compound; symmetry; system; theory; remark; result
Al6In2Sb5As3; P3m1, No. 156; biaxial ε_∥ = -1%, (0001) plane; DFT (PBEsol); -; "energy difference ΔE with respect to the unstrained lattice 2.122 meV atom⁻¹; average of the two in-plane principal stresses (tension taken as positive) -1.211 GPa"
AgSO4 (silver(II) sulfate); I-4, No. 82; -; MACE-MPA-0 (machine-learned potential); doubtful: it relaxed to a cell whose proportions differ from the given one's by over 8%; "isotropic shear modulus μ (Hill approximation) 11.59 GPa; aggregate Young's modulus Y (VRH) 28.02 GPa; elastic stiffness coefficient c11 51.61 GPa; elastic stiffness coefficient c12 -4.40 GPa; elastic stiffness coefficient c13 12.43 GPa; elastic stiffness coefficient c33 14.94 GPa"
Ni3CoHf4Ge4; I-42m, No. 121; +2% biaxial (001) strain at constant perpendicular cell length; DFT (PBEsol); -; "N(E) within ~0.4 eV of E_F 0.664 states/eV per atom; energy difference ΔE with respect to the unstrained lattice 12.68 meV atom⁻¹; average of the two in-plane principal stresses (tension taken as positive) 6.531 GPa"
Zr6GeBi2; P-62m; P-62m order with 42% unlike pairs; TM; doubtful: it includes the strain energy of another functional's geometry; configurational energy relative to the ordered P-62m structure containing 50% unlike pairs 113.0 meV atom⁻¹
PbGe7SeTe7; Cm; -4.5% uniaxial strain along [100]; DFT (PBEsol); doubtful: the gap is so narrow that the bands may be inverted; conduction-band effective mass 0.19 mₑ
In4Pt4Co4Zr3Hf; P-43m, No. 215; -; HSE06 hybrid DFT; -; computed bandgap 0.00 eV
HfCo2Si2; I4/mmm, No. 139; +2% [110] uniaxial strain; r2SCAN meta-GGA; -; "N(E) within ~0.2 eV of E_F 0.480 states/eV per atom; energy difference ΔE with respect to the unstrained lattice 5.230 meV atom⁻¹; σ (uniaxial, tension positive) 6.049 GPa"
Na5HCl4; I4/mmm, No. 139; -; PBE0; -; computed minimum vertical band gap 6.471 eV
Hg2Pb3S5; C2/m, No. 12; -; SevenNet-l3i5 (machine-learned potential); -; K_0 42 GPa
InRu4Ti; F-43m, No. 216; -; HISS; -; mean atomic volume 15.2 Å^3/atom
PtPd4Mn; C2/m, No. 12; +3% biaxial (001) strain at constant perpendicular cell length; r2SCAN meta-GGA; -; net magnetic moment μ 0.00 Bohr magnetons per atom
Cr3Sn; Pm-3n; -; r²SCAN-L; -; N(E) within ~0.2 eV of E_F 0.972 states/eV per atom